DFT results

Calculations on N at the Σ13 (510)[001] symmetric tilt grain boundary in fcc Cu (one solute atom per 0.98 nm²) with r²SCAN (remark: not checked against measurements) yield an E$_{seg}$^FS (interstitial site in bulk Cu → most stable site on either fracture surface, negative = bound) of -1.61 eV.